[r2SCAN+rVV10] amorphous Ge23Si6Se71 (remark: a learned potential made the glass; its conductivities tend to be high): Cahill–Pohl κ_min at room temperature = 0.24 W/(m·K), high-temperature amorphous limit of thermal conductivity (Cahill–Pohl) = 0.24 W/(m·K), longitudinal sound speed cL = 2.08 km s⁻¹, transverse sound velocity = 1.13 km s⁻¹
[r2SCAN+rVV10] amorphous 50HfO2·50MgO (remark: a learned potential made the glass): Cahill–Pohl κ_min at room temperature = 1.0 W/(m·K), high-temperature amorphous limit of thermal conductivity (Cahill–Pohl) = 1.1 W/(m·K), longitudinal sound speed cL = 5.26 km s⁻¹, transverse sound velocity = 2.70 km s⁻¹
[r2SCAN+rVV10] amorphous 50.5HfO2·26.3SiO2·17.9ZrO2·5.3Al2O3 (remark: a learned potential made the glass): Cahill–Pohl κ_min at room temperature = 0.94 W/(m·K), high-temperature amorphous limit of thermal conductivity (Cahill–Pohl) = 1.0 W/(m·K), longitudinal sound speed cL = 4.91 km s⁻¹, transverse sound velocity = 2.69 km s⁻¹
[r2SCAN+rVV10] amorphous (HfO2)0.73(TiO2)0.27 (remark: a learned potential made the glass): Cahill–Pohl κ_min at room temperature = 0.98 W/(m·K), high-temperature amorphous limit of thermal conductivity (Cahill–Pohl) = 1.1 W/(m·K), longitudinal sound speed cL = 5.10 km s⁻¹, transverse sound velocity = 2.61 km s⁻¹
[r2SCAN+rVV10] amorphous 49.1ZnO·28.2SnO2·12.9Al2O3·9.8In2O3 (remark: a learned potential made the glass): Cahill–Pohl κ_min at room temperature = 1.0 W/(m·K), high-temperature amorphous limit of thermal conductivity (Cahill–Pohl) = 1.2 W/(m·K), longitudinal sound speed cL = 5.40 km s⁻¹, transverse sound velocity = 2.80 km s⁻¹
[r2SCAN+rVV10] amorphous Ge34As28Te38 (remark: a learned potential made the glass; its conductivities tend to be high): Cahill–Pohl κ_min at room temperature = 0.32 W/(m·K), high-temperature amorphous limit of thermal conductivity (Cahill–Pohl) = 0.33 W/(m·K), longitudinal sound speed cL = 2.65 km s⁻¹, transverse sound velocity = 1.48 km s⁻¹
[r2SCAN+rVV10] amorphous Ge37Sb5Se58 (remark: a learned potential made the glass; its conductivities tend to be high): Cahill–Pohl κ_min at room temperature = 0.32 W/(m·K), high-temperature amorphous limit of thermal conductivity (Cahill–Pohl) = 0.32 W/(m·K), longitudinal sound speed cL = 2.56 km s⁻¹, transverse sound velocity = 1.42 km s⁻¹
[r2SCAN+rVV10] amorphous Sb26Ge8S66 (remark: a learned potential made the glass; its conductivities tend to be high): Cahill–Pohl κ_min at room temperature = 0.32 W/(m·K), high-temperature amorphous limit of thermal conductivity (Cahill–Pohl) = 0.33 W/(m·K), longitudinal sound speed cL = 2.59 km s⁻¹, transverse sound velocity = 1.41 km s⁻¹